First-principles data

diffusion of the interstitial B along the (112)[1-10] symmetric tilt grain boundary in C11b WSi2 by PBEsol (remark: not checked against measurements) → energy of the defect at the boundary minus that of the same defect in bulk WSi<sub>2</sub> -1.99 eV